Calculated properties

At the r2SCAN meta-GGA level, 99Ru Mössbauer spectroscopy of Ta₂VRu₃ [Cmmm] shows a mean isomer shift against Ru metal of 0.03 mm/s.